Calculated properties

| crystal | space group | case | theory | remark | result |
|---|---|---|---|---|---|
| SiH3SiH2 surface species on the silicon termination of C54-TiSi2(111) with C6H6 preadsorbed at an areal density of 1.7 nm⁻² | - | 1.82 nm² cell | optB88-vdW//rev-vdW-DF2 | the same calculation in rev-vdW-DF2 missed its lab check on clean surfaces; the clean surface's cell may differ in width | change in adsorption energy from the clean surface (positive if weaker) -0.12 eV |
| c-indium oxide | - | substitutional gallium impurity at the indium site neighboring a substitutional nitrogen impurity at the oxygen site, in its lowest form at each charge | HSE06 | its two charges lie on unlike sites or axes; not checked against measurements | transition level above valence band (+1/0) 1.95 eV; pressure coefficient of the transition level's height above the valence band (+1/0) -10 meV/GPa; pressure coefficient of the transition level's depth below the conduction band (+1/0) 47 meV/GPa |
| the aqueous conversion of [Pt(C5H7O2)(OH)3(H2O)2] (octahedral, singlet, ligand bound by 1 C) to [Pt(C5H7O2)(OH)3(H2O)] (octahedral, singlet, ligand bound by 2 carbonyl O) | - | balanced by liquid water; ligand, in any protonation state: acetylacetonate | LC-ωPBE-D3(BJ)/SMD//B3LYP-D4 with no outer waters | not checked against measurements | standard Gibbs energy change at 25 °C -10.9 kJ/mol |
| monoclinic HfO2 | P21/c | Mg on Hf's site next to Nb on Hf's site, charge -2, spin 1/2, about C1 symmetry, nucleus: Nb with 7 O at 1.92 to 2.31 Å, part of the defect and with the most spin | r2SCAN on HSE06 geometries | - | net spin on the atom (in its Voronoi cell) 0.749 electrons |
| reduction [TeO2F2(OH)2]²⁻ + 2 H⁺ + 2 e⁻ = [TeO2F2]²⁻ + 2 H2O in aqueous solution | - | - | ωB97M-V/C-PCM//B3LYP-D4 with no outer waters | the same calculation in ωB97M-V/SMD missed its lab check | standard reduction potential vs SHE 1.02 V |
| wurtzite ZnS with 50% Cd on the cation sublattice | - | stress-free, one quasi-random Zn24Cd24S48 cell, uniform polarization reversal through the layered hexagonal structure | r2SCAN+rVV10 | - | mean travel of the anions relative to the cations 1.614 Å; effective charge of an anion over its travel -1.98 e |
| reactant adduct in the vapor-phase protolysis step RuO(NH2)F3 + NH3 → RuO(NH2)2F2 + HF | - | singlet | PBE0-D3(BJ)//ωB97X-D3(BJ) | not checked against measurements | enthalpy at 298 K relative to the separated reactants -70.9 kJ/mol |
| adlayer of MoCp on Si-terminated Mo5Si3(110) | - | 1.68 nm² cell | optB88-vdW//rev-vdW-DF2 | not checked against measurements; at best metastable in rev-vdW-DF2; a forced packing, past saturation | mean formation energy per adsorbate (5.4 per nm², against Mo(s), CH4(g) and H2(g)) 5.73 eV |
| HfZrO4 | Pc | Ta on Hf's site, net spin 1 μB at charge 0 and 2 μB at charge -1 | HISS | - | mass-weighted displacement ΔQ between the charge states (0/-1) 1.37 amu^½ Å; largest displacement of an atom between the charge states (0/-1) 0.14 Å |
| hydroxylated α-Al2O3 (0001) with a bridging OH density of 15.3 nm⁻² | - | reaction O-H* + (O)2Zr(C5H5)(NMe2)* → (O)3Zr(C5H5)* + HNMe2 (later ligand exchange; following O-H* + ZrCp(NMe2)3 → O-Zr(C5H5)(NMe2)2* + HNMe2 and then O-H* + O-Zr(C5H5)(NMe2)2* → (O)2Zr(C5H5)(NMe2)* + HNMe2; the grafted Zr is bonded to three O of the surface), 1.37 nm² cell | r2SCAN+rVV10 | this method missed its lab check on barriers; a higher saddle may lie on the way; the proton has already passed before the step; the saddle may be that of another motion; the starting fragment isn't quite the equation's | activation barrier 0.81 eV; reverse barrier (from the adsorbed products) 0.09 eV; overall barrier (largest rise from any state to a later one, desorption included) 1.17 eV |
| wurtzite ZnO | P63mc | Cu on Zn's site next to S on O's site, charge 0, spin 1/2, about Cs symmetry, nucleus: Zn with 3 O at 1.96 Å and 1 S at 2.25 Å, 3.66 Å from the atom with the most spin, mean of 2 alike | HSE06 | the isotropic part lacks core polarization | principal ⁶⁷Zn hyperfine value (smallest in size) -1.98 MHz; principal ⁶⁷Zn hyperfine value (middle in size) -2.22 MHz; principal ⁶⁷Zn hyperfine value (largest in size) -2.68 MHz |
| third transition state in the aqueous cleavage of the Si-Si bond of Si(OH)3-Si(GeH3)3 (a cluster model of SiGe) by F⁻ | - | 3 further explicit waters, etchant at 1 mol/L, associative path; at this point: H transfer | ωB97M-V/SMD//B3LYP-D4 | - | intrinsic atomic orbital charge on the central Si 1.95 e; intrinsic atomic orbital charge on the leaving Si -0.19 e |
| interstitial H near the interface of SiO2 on relaxed Si0.25Ge0.75(001) | - | 0.4 Å into the Si0.25Ge0.75 from interface 1, bonded to 2 Si at charge +1, bonded to 1 Si at charge -1 | TASK | one site in one model; a metastable level in HSE06; its rebonding leaves an atom further out short of a bond; the same calculation in HSE06 missed its lab check | transition level above valence band of Si0.25Ge0.75 (0/-1) 0.04 eV |
| a single W adatom at an A step (with a square microfacet) of Zn(0001) | - | - | PBEsol | the same calculation in r2SCAN+rVV10 missed its lab check on metal adatoms; the adatom is metastable, as it's lower once it enters or rearranges the surface; the adatom is partly embedded, or the surface buckles under it; probably depends on the cell's size | adsorption energy at the step's foot, from the free atom (negative if bound) -5.703 eV |
| amorphous InGaZnO_x (In/Ga/Zn molar ratio 1/3/6) | - | O atom (neighbours Ga at 1.93 Å (which has 3 O), Zn at 1.98 Å (4 O), Zn at 2.02 Å (4 O), Zn at 2.05 Å (4 O); 3.9 Å from the defect) at an O vacancy holding one H (charge -1; as H on metal; the missing O was bonded to 1 Ga and 3 Zn; nearest metals Ga at 1.8 Å, Zn at 2.0 Å, Zn at 2.0 Å, Zn at 2.6 Å and In at 3.3 Å) | r2SCAN ΔSCF | not checked against measurements; a learned potential made the glass; it may ionize in a larger cell; metals trap two of the electrons, and in HSE06 such forms are almost never as stable as charge +1; without the cell's charged background, about 0.2 eV higher per unit of positive charge | core-level O 1s binding-energy shift (relative to its element's mean in the defect-free film) -0.28 eV |
| Ga on Al's site near the interface of amorphous Al2O3 on amorphous InGaZnO4 | - | 1.3 Å into the amorphous Al2O3 from interface 2, at a site bonded to 4 O, Fermi level at the VBM of amorphous InGaZnO4, against α-Ga and fcc Al | HSE06 | one site in one model; a hybrid's energy for a metal is a doubtful reference; not checked against measurements | formation energy (charge 0) 2.95 eV |
| As substituting for the Si of a Si dangling bond with three N back-bonds near the interface of Si3N4 on the polar faces of GaN | - | 1.0 Å into the amorphous Si3N4 from interface 2, the N face, (000-1), of GaN against Si3N4 | HSE06 | one site in one model | net spin moment (charge state -1) 1 μB; length of the As atom's shortest bond, to N (charge state -1) 1.860 Å; intrinsic atomic orbital (IAO) charge of the As atom (charge state -1) 0.68 e; largest Hirshfeld spin of one atom, on As (charge state -1) 0.64 μB |
| NiF2(110) | - | reaction Ni* + F* + C2H6(g) → Ni(C2H5)* + HF(g) at a top Ni atom (originally bonded to 5 F), 1.20 nm² cell | HSE06-D3(BJ)//r2SCAN+rVV10 | not checked against measurements | reaction energy of the ligand's uptake 2.49 eV |
| IrAl | Pm-3m, no. 221 | vacancy-assisted sodium migration, on Ir's site, paired with a vacancy of Ir | r2SCAN | not checked against measurements; the ideal crystal is unstable in this method | solute-vacancy binding energy (positive if they attract) -0.07 eV |
| ruthenium (0001) bearing a complete H adlayer in the fcc positions | - | N atom (bonded to 3 C and Al) of intact adsorbed AlH3(NMe3), coverage 0.99 per nm² | r2SCAN on r2SCAN+rVV10 geometries | - | Bader charge of N (ground state) -1.24 e |
| V2N (divanadium nitride) | P-31m, no. 162 | substitutional platinum impurity at the nitrogen site, the lowest of the inequivalent sites, rich limits set by the pure elements or spontaneous vacancies, ignoring other compounds | optB86b-vdW on r2SCAN geometries | not checked against measurements | solution energy (V-rich, Pt from bulk Pt) 3.20 eV; solution energy (N-rich, Pt from bulk Pt) 6.48 eV |
| monoclinic zirconia | P21/c, no. 14 | substitutional germanium impurity at the zirconium site neighboring a vacancy on the oxygen sublattice, charge +1, spin 1/2, on the O site with 3 Zr at a mean 2.09 Å, about C1 symmetry, nucleus: O with 1 Ge at 1.96 Å and 2 Zr at 2.09 to 2.11 Å, 1.96 Å from the atom with the most spin | HSE06 | this charge is never the stable one | net p spin on the atom (in its PAW sphere) 0.087 electrons |
| elementary step Al(C2H5)2Br* → Al(C2H5)Br* + C2H5* on the Al-terminated D0₂₃-ZrAl3(110) slab | - | - | rev-vdW-DF2 | this method missed its lab check; no saddle, as the path falls straight to the products | energy of the proposed path's top above the adsorbed reactant 0.02 eV; energy of the proposed path's top relative to the gas-phase reactant -1.67 eV |
| amorphous In-Ga oxide (In:Ga = 1:5) | - | O atom (bonded to 1 In and 2 Ga; 3.65 Å from the defect) at an O vacancy holding one H (charge -1; as H on metal; the missing O was bonded to 3 Ga; nearest metals Ga at 2.0 Å, Ga at 2.2 Å, Ga at 2.2 Å, Ga at 3.4 Å and In at 3.5 Å) | LAK on r2SCAN geometries | such values missed their lab check; a learned potential made the glass; it may ionize in a larger cell; metals trap two of the electrons, and in HSE06 such forms are almost never as stable as charge +1 | quadrupole coupling C_Q of ¹⁷O 5.19 MHz |
| aqueous-phase reaction Si(CH2CH2CF3)(OH)2-OSiH3 + HF + H3O⁺ breaking the Si-O bond (cluster model of a low-k film or silane monolayer) | - | 3 further explicit waters, etchant at 1 mol/L, its parts already together, associative path | PBE0-D3(BJ)/SMD//B3LYP-D4 | this method missed its lab check; in ωB97M-V/SMD it lies below a neighboring minimum, so is no barrier from that side | Gibbs energy of the third transition state relative to the separated reactants (H transfer, 25 °C) 52.4 kJ/mol |
| bare Au(111) | - | etch step SF6(g) → F (on 2 Au) + SF5 (on 2 Au), where the SF5 is held only through its F, with no bond from its S to the surface (SF6 breaking its S-F bond), 1.16 nm² cell | RPBE//r2SCAN+rVV10 | not checked against measurements; a higher saddle may lie on the way; the saddle covers only a later part of the step; the saddle covers only part of the step; the saddle may be that of another motion | reverse barrier 0.08 eV |
| an α-In2Se3-type monolayer of Ga2SSe2 (S-Ga-Se-Ga-Se from the bottom) | - | the polar form is the one with its fourfold metal below, in a form that is polar, but stacked as AbBaC, on its own relaxed lattice | r2SCAN+rVV10 | not checked against measurements | energy relative to the polar form 2.29 meV per 5-atom cell |
| ZnInGaO4 (indium gallium zinc oxide) | R3m, no. 160 | substitutional beryllium impurity at the indium site, ordered model, charge -1, Be relaxed off the site | PBEsol (partly with r2SCAN force constants) + T-matrix | not checked against measurements; the defect's scattering is probably a little low; a charged defect's resonance can depend on the cell's size; the real, disordered material conducts heat much less well | lowest resonant phonon-scattering frequency (sharp or broad, from the scattering phase shifts) 3.9 THz |
| amorphous InGaZnO_x (In/Ga/Zn molar ratio 2/1/3) | - | O atom (bonded to 1 In and 3 Zn; 2.91 Å from the defect) at an O vacancy holding one H (charge +1; as H on metal; the missing O was bonded to 1 In, 1 Ga and 2 Zn; nearest metals Zn at 1.8 Å, Zn at 1.9 Å, In at 2.2 Å, Ga at 2.3 Å and Zn at 3.4 Å) | LAK on r2SCAN geometries | such values missed their lab check; a learned potential made the glass | quadrupole coupling C_Q of ¹⁷O 2.98 MHz |
| diffusion of the interstitial H in bulk NiAl | - | - | r2SCAN+rVV10 | the same calculation in r2SCAN missed its lab check | migration barrier 0.56 eV |
| an O vacancy near the interface of amorphous HfO2 on amorphous In3GaZn2O8 | - | 2.0 Å into the amorphous In3GaZn2O8 from interface 2, total charge 0, reaction: the O vacancy + H2 → 2 H on its cations | r2SCAN | one path at one site in one model; only one step of a longer route, starting from an intermediate; not checked against measurements | energy of the initial state relative to the neutral site alone and H2 in the gas 0.79 eV; energy of the transition state relative to the neutral site alone and H2 in the gas 1.40 eV |
| wurtzite GaN | P63mc | interstitial W, charge +2, spin 1, about Cs symmetry, nucleus: Ga with 4 N at 1.93 to 2.00 Å, 4.54 Å from the atom with the most spin | HSE06 | - | quadrupole coupling eQVzz/h of ⁶⁹Ga 17.6 MHz; field-gradient asymmetry η 0.03; net spin on the atom (in its Voronoi cell) 0.013 electrons; net s spin on the atom (in its PAW sphere) 0.004 electrons; net p spin on the atom (in its PAW sphere) 0.008 electrons; net d spin on the atom (in its PAW sphere) 0.001 electrons |